According to r2SCAN+rVV10, the reaction SiMe3(NMe2) → C5H14NSi* + H* (by C-H scission, on the surface's metal atoms; SiMe3(NMe2) = (dimethylamino)trimethylsilane) on Ru(0001) with a (2×2) overlayer of 0.25 ML O in hcp hollow sites (1.01 nm² cell) has a d$_{TS}$(C–H) of the bond cleaved in the reaction of 1.75 Å, a lower bound on the imaginary frequency of the transition state of 729 cm⁻¹ and a zero-point correction to the TS energy referenced to the separated reactants of -0.15 eV.
According to r2SCAN+rVV10, the reaction AlMe3 → C3H8Al* + H* (by C-H scission; AlMe3 = trimethylaluminium) on bare Mo(110) (1.12 nm² cell) has a d$_{TS}$(C–H) of the bond cleaved in the reaction of 1.68 Å and a lower bound on the imaginary frequency of the transition state of 806 cm⁻¹.